First-principles data

When monoclinic Bi4Ag2Ba3 (C2/m) is calculated with r2SCAN, the density of states within about 0.2 eV of the Fermi level is 0.183 states/eV per atom, the shear modulus (Hill average) is 13.91 GPa, the Young's modulus (Hill average) is 36.65 GPa, the Poisson's ratio (Hill average) is 0.318, the longitudinal speed of sound in a polycrystal is 2.631 km/s and the transverse speed of sound in a polycrystal is 1.361 km/s.
When tetragonal Ni2PtCoW2 (P4mm) is calculated with HSE06, the density of states within about 0.2 eV of the Fermi level is 0.414 states/eV per atom, the spin polarisation near the Fermi level is 2.23 % and the largest spin moment on one atom is 1.999 μB.